Calculated properties

ωB97M-V//ωB97X-D3(BJ) run on gas-phase ion-pair formation e⁻ + GaCl2(OiPr) → GaCl(OiPr)⁺ + Cl⁻ + e⁻ (remark: not checked against measurements) finished: thermochemical threshold at 0 K = 8.06 eV